crystal & space group & case & theory & remark & result \\
\hline
tetragonal Fe₅GaIn₂ & P4/mmm & under 10 GPa pressure & GGA-PBEsol & - & magnetic moment per atom 1.2 μB per atom \\
orthorhombic PtGe₂SeTe₂ & Imm2 & - & r²SCAN & - & ρ 7.345 g/cm^3; ⟨d_NN⟩ 2.569 angstrom; a 4.470 angstrom; b-axis lattice constant 16.34 angstrom; lattice constant c 4.175 angstrom; average Pt-site bond length (6 nearest neighbors) 2.946 angstrom \\
UIrGa5 & P4/mmm & - & HSE12+SOC & - & computed electronic band gap 0.0 eV \\
tetragonal BeAu₂SiTe₄ & I-42m & - & mBEEF & - & density of states within about 0.2 eV of the Fermi energy 0.035 states/eV per atom \\
triclinic C₅H₄P₂O₃Te₂ & P-1 & - & M11 & - & computed electronic band gap 6.2 eV \\
AgInSb & I4mm & - & RPA@r2SCAN & - & formation energy from the elements 0.1 eV/atom \\
FeNi3S4 & P-43m & - & PET-OMat-S (machine-learned potential) & - & bulk modulus K 47 GPa \\
triclinic C₄N₅S₃ & P-1 & under 1 GPa pressure & r2SCAN-L & - & density of states within about 0.4 eV of the Fermi energy 0.177 states/eV per atom \\
monoclinic AgCo₄Ni₃ & C2/m & - & r²SCAN & - & formation energy from the elements 0.2 eV/atom \\
orthorhombic ZrPtSi & Pnma & under uniaxial strain of +1% in the [001] direction & LDA & - & computed electronic band gap 0.0 eV \\
monoclinic SnSi₃C₂Ge₂ & Cm & under 3 GPa pressure & GGA-PBEsol & - & volume 15 Å^3/atom \\
orthorhombic PbZn₃S₂Se₂ & Cmm2 & - & PBEsol+D3(BJ) & doubtful: it relaxed to a cell whose proportions differ from the given one's by over 8% & formation energy from the elements -0.6 eV/atom \\